DFT-r2SCAN run on MoFe₄ (110) (I4/m), 18.0 Å thick film (remark: doubtful) finished: net magnetic moment μ = 1.86 μB/atom
optB86b-vdW+U+SOC run on CaCu₃Ge₄O₁₂ (Im3̄) finished: net magnetic moment μ = 0.15 μB/atom
DFT-HSE06 run on Mn₂AuC (112̄0) (R3̄m), 8.6 Å thick film finished: net magnetic moment μ = 1.64 μB/atom
DFT-PBEsol run on BaMnP (100) (P4/nmm), 9.4 Å thick film finished: net magnetic moment μ = 0.57 μB/atom
vdW-DF-C09 run on Pt₂Ni (001) (I4₁/amd), 17.1 Å thick film finished: net magnetic moment μ = 0.46 μB/atom
DFT-HSE06 run on Cu₄ZnCdO₈ (F4̄3m) finished: net magnetic moment μ = 0.57 μB/atom
DFT-HSE06 run on WTi₂O₆, (101̄0) slab, roughly 13 angstroms thick, using the ordered phase's crystallographic axes, outermost titanium atoms replaced by molybdenum finished: net magnetic moment μ = 0.22 μB/atom
DFT-PBEsol run on Hf₂MnRh, (110) slab, thickness of about 9 Å, with substitution of the outermost Mn by Fe finished: net magnetic moment μ = 0.09 μB/atom
DFT-HSE06 run on YTiF₆ (001) (Fm3̄m), 8.2 Å thick film finished: net magnetic moment μ = 0.12 μB/atom
DFT-HSE06 run on Ti₄NbGa₃ (100) (I4/mcm), 10.1 Å thick film finished: net magnetic moment μ = 0.52 μB/atom
DFT-HSE06 run on PtNi₂, (010) slab, approximately 11 Å thick (remark: doubtful: the cells may be in different spin or electronic states, so their differences needn't come from the stated change) finished: net magnetic moment μ = 0.78 μB/atom
DFT-r2SCAN run on CdCoOS (101) (P4/nmm), 10.2 Å thick film finished: net magnetic moment μ = 0.75 μB/atom